Crystal	Case	Theory	Remark	Result
amorphous Al2O3 surface with F at an areal density of 7.2 atoms/nm²	Ti atom (bonded to 4 Cl, and to O of the surface) of intact adsorbed TiCl4, adsorbed at a surface density of 0.90 × 10¹⁴ per cm²	r2SCAN ΔSCF on r2SCAN+rVV10 geometries	not checked against measurements; one small patch, and a learned potential made the glass; the surface is metastable, as it has a lower form; partly dissociated, with a bond stretched by over 18%; a bond of the surface opens; less sure for a transition metal in a compound	Ti 2p3/2 XPS shift due to initial-state effects, relative to Ti with 4 bonded Cl neighbors in TiCl4 vapor 0.21 eV
clean Si(100)-p(2×2) with buckled dimers	Ti atom (bonded to 4 N, and to 2 Si of the surface) of intact adsorbed Ti(NMe2)4, adsorbed at a surface density of 0.85 × 10¹⁴ per cm²	r2SCAN ΔSCF on r2SCAN+rVV10 geometries	not checked against measurements; partly dissociated, with a bond stretched by over 18%; less sure for a transition metal in a compound	initial-state part of the Ti 2p3/2 shift (relative to Ti bonded to 4 N in gaseous Ti(NMe2)4) 2.88 eV
clean anatase TiO2(101) surface	surface Ti atom (bonded to 5 O, and to N of the adsorbate; 0.8 Å below the adsorbate-free surface's top heavy atom; one of 2 alike) beside the adsorbed product of the step Hf(NMe2)4 → Hf(NMe2)3* + NMe2*, adsorbed at a surface density of 0.86 × 10¹⁴ per cm²	r2SCAN ΔSCF on r2SCAN+rVV10 geometries	its lab check passed, but had no case like this; the product may have lower forms; less sure for a transition metal in a compound	Ti 2p3/2 CLS in the initial-state approximation, relative to the substrate peak -0.14 eV
bare TiN(100)	surface Ti atom (bonded to 5 N, and to C of the adsorbate; level with the adsorbate-free surface's top heavy atom) beside intact adsorbed 1,3-dimethylimidazol-2-ylidene, coverage 0.86 per nm²	r2SCAN ΔSCF on r2SCAN+rVV10 geometries	its lab check passed, but had no case like this	Ti 2p3/2 CLS in the initial-state approximation, relative to the substrate peak 0.26 eV